Task: estimate the MACE-MPA-0 (machine-learned potential) result for a neutral S vacancy (site 2 of 8) in WTiMo2S8 (P3m1) (36-atom cell, from the pure elements) (remark: doubtful: it includes the strain energy of another functional's geometry).
Answer: E_form 2.39 eV

Task: estimate the r2SCAN result for a neutral C interstitial in Ta₃Ge₂ (P4/mbm) (30-atom cell, Ge-rich).
Answer: E_form 0.73 eV

Q: What does r2SCAN give for a neutral Ru-site vacancy in Ru₂YGeP (I4mm) (25-atom cell, from the pure elements)?
A: The E_form is 1.76 eV.

Task: estimate the r2SCAN result for a neutral Cu-on-Sn antisite (site 2 of 3) in Sn₆CuAu₃Ni₂ (P3̄m1) (36-atom cell, from the pure elements).
Answer: E_form 1.17 eV

Q: What does r2SCAN give for a neutral Mg vacancy in Ra2MgSb2 (Ibam) (30-atom cell, from the pure elements)?
A: The E_form is 2.23 eV.

Task: estimate the r²SCAN+SOC result for a neutral Cu-on-Ag antisite in AlCu₂AgSc₄ (R3̄m) (32-atom cell, from the pure elements) (remark: doubtful: it includes the strain energy of another functional's geometry).
Answer: E_form -0.07 eV

Q: What does LDA give for neutral interstitial Te in Zn₂Cd₅Te₇ (R3m) (42-atom cell, from the pure elements) (remark: doubtful: it includes the strain energy of another functional's geometry)?
A: The E_form is 1.14 eV.

Task: estimate the PBEsol result for a neutral B-on-Ru antisite in Ga₂Ru₃Mg₃B (P6̄2m) (27-atom cell, from the pure elements).
Answer: E_form 1.17 eV

Q: What does r2SCAN give for a neutral Li-site vacancy in GaZn₂LiO₄ (I4̄2m) (32-atom cell, from the pure elements)?
A: The E_form is 5.33 eV.

Task: estimate the r2SCAN result for a neutral Ta-site vacancy in Mo₃W₂Ta₃ (R3̄m) (32-atom cell, from the pure elements).
Answer: E_form 5.09 eV

Task: estimate the r2SCAN result for a neutral B interstitial in LaRhNiSnAs (P4/nmm) (30-atom cell, from the pure elements).
Answer: E_form 1.41 eV

Task: estimate the r2SCAN result for a neutral B interstitial in SnZr₂ (I4/mcm) (24-atom cell, Zr-rich).
Answer: E_form 1.01 eV

Q: What does BLYP give for a neutral N interstitial in Mg2Ni3Si (R-3m) (24-atom cell, from the pure elements) (remark: doubtful: it includes the strain energy of another functional's geometry)?
A: The E_form is 1.22 eV.

Q: What does AM05 give for a neutral Se-site vacancy (next to 6 Mg) in Pb₅Mg₂S₅Se₂ (Cm) (42-atom cell, from the pure elements) (remark: doubtful: it includes the strain energy of another functional's geometry)?
A: The E_form is 3.35 eV.

Q: What does MS0 give for a neutral Sn-on-Pb antisite (site 4 of 4) in Pb8Sn2S5Se5 (P-1) (40-atom cell, from the pure elements) (remark: doubtful: it includes the strain energy of another functional's geometry)?
A: The E_form is 0.31 eV.

Q: What does MACE-MPA-0 (machine-learned potential) give for a neutral Ti-site vacancy in MnCrVTi (F4̄3m) (32-atom cell, from the pure elements)?
A: The E_form is 3.24 eV.

Q: What does HSE06 give for a neutral Al-site vacancy in AlAg₇ (Fm3̄m) (32-atom cell, Al-rich) (remark: doubtful: it includes the strain energy of another functional's geometry)?
A: The E_form is 1.25 eV.

Task: estimate the PET-OMat-S (machine-learned potential) result for a neutral Si vacancy (site 1 of 3) in SnGe12Si3 (Pm) (32-atom cell, from the pure elements).
Answer: E_form 2.21 eV

Q: What does PBEsol give for a neutral As-on-Al antisite (site 2 of 4) in Al3P2As (P-4m2) (48-atom cell, from the pure elements)?
A: The E_form is 2.54 eV.

Q: What does PET-OMat-S (machine-learned potential) give for a neutral P-on-Al antisite in ordered Ga₀.₇₅Al₀.₂₅P₀.₅Sb₀.₅ (P3m1) (32-atom cell, from the pure elements)?
A: The E_form is 1.49 eV.

Q: What does BEEF-vdW give for a neutral Zr vacancy in Hf3ZrC4 (P4/mmm) (32-atom cell, from the pure elements) (remark: doubtful: it includes the strain energy of another functional's geometry)?
A: The E_form is 8.83 eV.

Task: estimate the r²SCAN+D3(BJ)-ATM+SOC result for a neutral Cu-on-Te antisite in CuLaCaSe₂Te (Cmcm) (36-atom cell, from the pure elements) (remark: doubtful: it includes the strain energy of another functional's geometry).
Answer: E_form 4.35 eV

Q: What does r2SCAN give for a neutral P vacancy (site 3 of 7) in Ga4Al4NP7 (Cm) (32-atom cell, from the pure elements)?
A: The E_form is 3.35 eV.

Q: What does r²SCAN+D3(BJ)-ATM give for a neutral Mg-on-Zn antisite (site 1 of 2) in Zn₄Mg₃O₇ (C2/m) (42-atom cell, from the pure elements)?
A: The E_form is -2.96 eV.